Simulation summary

formula & system & functional & remark & mixing energy relative to isostructural Sc4SeTe5 and Sc4SeS5 sheets [meV per atom] \\
\hline
Sc4SeTeS4 & two-dimensional (2D) nanosheet & DFT-PBE & - & 41.99 \\
Sc4SeTe2S3 & two-dimensional (2D) nanosheet & DFT-r2SCAN & doubtful: it includes the strain energy of another functional's geometry & 45.29 \\